Crystal & Symmetry & System & Functional & Result \\
\hline
SnAg2BeO4 & #82 & fixed BeAg2GeO4 cell & HSE06 hybrid DFT & theoretical electronic band gap 1.4 eV \\
Y2Ru3Pt & R-3m & - & HSE06 hybrid DFT & near-Fermi-level density of states (DOS, window half-width ≈ 0.2 eV) 0.386 states/eV per atom \\